1. W2Mo4AlGa in Pmmm: vdW-DF2 formation energy -0.07 eV per atom
2. Cu7Al intermetallic in R-3m: SOGGA (remark: doubtful: it includes the strain energy of another functional's geometry) formation energy 0.00 eV per atom